| Compound | Symmetry | Theory | Volume per atom [Å³ per atom] |
|---|---|---|---|
| Tl3NbSe4 | I-43m, No. 217 | PET-OMat-S (machine-learned potential) | 33 |
| LuCoSi2 | Immm | PBE | 16 |